First-principles data

Cu (Fm-3m), substitutional W-S pair (both on Cu sites), 108-site supercell; RPBE on rescaled r²SCAN geometries (remark: the same calculation in r2SCAN missed its lab check on indium's pairs in Cu and Ag; the interaction reaches far, so further shells and periodic images may matter); Eb of the most stable configuration found (Eb > 0 for attraction) 0.263 eV